Task: estimate the PBEsol result for the (010) face of FeAl (Imma) (8.0 Å thick).
Answer: work function φ 4.8 eV

Q: What does r2SCAN give for the neutral gallium self-interstitial in Ga<sub>6</sub>N<sub>4</sub>PAs (P3m1) (36-atom supercell, referenced to the pure elements) (remark: doubtful: the cell, or its vacuum, may be too small for this result)?
A: The formation energy is 2.8 eV.